DFT results

HSE06 gives Lu2TeO6 (P42/mnm) a lattice thermal conductivity in its best direction at 300 K by the Boltzmann equation in HSE06 of 14.87 W/(m K).
HSE06 gives GaAlAsP (R3m) (temperature: 300, grain: 20) a lattice thermal conductivity in its best direction at 300 K by the Boltzmann equation in HSE06 of 52.32 W/(m K), a mean lattice thermal conductivity with one isotope of each element at 300 K by the Boltzmann equation in HSE06 of 49.19 W/(m K), a share of the heat-carrying phonons' scattering that is by four-phonon collisions at 300 K by the Boltzmann equation in HSE06 of 8.6 %, a free path beyond which half of the heat is carried at 300 K by the Boltzmann equation in HSE06 of 196.1 nm, a lattice thermal conductivity along a at 300 K by the Boltzmann equation in HSE06 of 52.32 W/(m K) and a lattice thermal conductivity along b at 300 K by the Boltzmann equation in HSE06 of 52.32 W/(m K).
HSE06+D3 gives YBiSe3 (R3m) (temperature: 300) a lattice thermal conductivity in its best direction at 300 K by the Boltzmann equation in HSE06 of 4.55 W/(m K), a mean lattice thermal conductivity with one isotope of each element at 300 K by the Boltzmann equation in HSE06 of 3.63 W/(m K), a share of the heat-carrying phonons' scattering that is by four-phonon collisions at 300 K by the Boltzmann equation in HSE06 of 5.8 %, a free path beyond which half of the heat is carried at 300 K by the Boltzmann equation in HSE06 of 34.8 nm, a lattice thermal conductivity along a at 300 K by the Boltzmann equation in HSE06 of 4.55 W/(m K) and a lattice thermal conductivity along b at 300 K by the Boltzmann equation in HSE06 of 4.55 W/(m K).
HSE06 predicts that CeTh3O8 (R-3m) (temperature: 300) has a lattice thermal conductivity in its best direction at 300 K by the Boltzmann equation in HSE06 of 9.39 W/(m K), a mean lattice thermal conductivity with one isotope of each element at 300 K by the Boltzmann equation in HSE06 of 9.24 W/(m K), a share of the heat-carrying phonons' scattering that is by four-phonon collisions at 300 K by the Boltzmann equation in HSE06 of 4.8 %, a free path beyond which half of the heat is carried at 300 K by the Boltzmann equation in HSE06 of 22.0 nm, a lattice thermal conductivity along a at 300 K by the Boltzmann equation in HSE06 of 9.39 W/(m K) and a lattice thermal conductivity along b at 300 K by the Boltzmann equation in HSE06 of 9.39 W/(m K).
HSE06 gives Mg2HgZnS4 (I-42m) (temperature: 300) a lattice thermal conductivity in its best direction at 300 K by the Boltzmann equation in HSE06 of 5.55 W/(m K), a mean lattice thermal conductivity with one isotope of each element at 300 K by the Boltzmann equation in HSE06 of 5.03 W/(m K), a share of the heat-carrying phonons' scattering that is by four-phonon collisions at 300 K by the Boltzmann equation in HSE06 of 21.0 %, a free path beyond which half of the heat is carried at 300 K by the Boltzmann equation in HSE06 of 90.7 nm, a lattice thermal conductivity along a at 300 K by the Boltzmann equation in HSE06 of 5.55 W/(m K) and a lattice thermal conductivity along b at 300 K by the Boltzmann equation in HSE06 of 5.55 W/(m K).
HSE06 predicts that ZnGa2O4 spinel has a lattice thermal conductivity in its best direction at 300 K by the Boltzmann equation in HSE06 of 23.32 W/(m K).
HSE06 gives Ag2InGaO4 (P-3m1) a lattice thermal conductivity in its best direction at 300 K by the Boltzmann equation in HSE06 of 16.43 W/(m K).
HSE06 predicts that Al2WO6 (P42/mnm) has a lattice thermal conductivity in its best direction at 300 K by the Boltzmann equation in HSE06 of 13.56 W/(m K).
HSE06 predicts that 2H delafossite AgCoO2 (temperature: 300) has a lattice thermal conductivity in its best direction at 300 K by the Boltzmann equation in HSE06 of 99.72 W/(m K), a mean lattice thermal conductivity with one isotope of each element at 300 K by the Boltzmann equation in HSE06 of 83.40 W/(m K), a share of the heat-carrying phonons' scattering that is by four-phonon collisions at 300 K by the Boltzmann equation in HSE06 of 9.0 %, a free path beyond which half of the heat is carried at 300 K by the Boltzmann equation in HSE06 of 100.6 nm, a lattice thermal conductivity along a at 300 K by the Boltzmann equation in HSE06 of 99.72 W/(m K) and a lattice thermal conductivity along b at 300 K by the Boltzmann equation in HSE06 of 99.72 W/(m K).
HSE06 gives karrooite (MgTi2O5) (Cmcm) a lattice thermal conductivity in its best direction at 300 K by the Boltzmann equation in HSE06 of 10.81 W/(m K).
HSE06 predicts that MgSb2O6 (P42/mnm) (temperature: 300) has a lattice thermal conductivity in its best direction at 300 K by the Boltzmann equation in HSE06 of 32.16 W/(m K), a mean lattice thermal conductivity with one isotope of each element at 300 K by the Boltzmann equation in HSE06 of 29.18 W/(m K), a share of the heat-carrying phonons' scattering that is by four-phonon collisions at 300 K by the Boltzmann equation in HSE06 of 2.4 %, a free path beyond which half of the heat is carried at 300 K by the Boltzmann equation in HSE06 of 105.1 nm, a lattice thermal conductivity along a at 300 K by the Boltzmann equation in HSE06 of 26.98 W/(m K) and a lattice thermal conductivity along b at 300 K by the Boltzmann equation in HSE06 of 26.98 W/(m K).
HSE06 predicts that chalcopyrite AgAlS2 (temperature: 300) has a lattice thermal conductivity in its best direction at 300 K by the Boltzmann equation in HSE06 of 1.50 W/(m K), a mean lattice thermal conductivity with one isotope of each element at 300 K by the Boltzmann equation in HSE06 of 1.46 W/(m K), a share of the heat-carrying phonons' scattering that is by four-phonon collisions at 300 K by the Boltzmann equation in HSE06 of 28.8 %, a free path beyond which half of the heat is carried at 300 K by the Boltzmann equation in HSE06 of 26.7 nm, a lattice thermal conductivity along a at 300 K by the Boltzmann equation in HSE06 of 1.50 W/(m K) and a lattice thermal conductivity along b at 300 K by the Boltzmann equation in HSE06 of 1.50 W/(m K).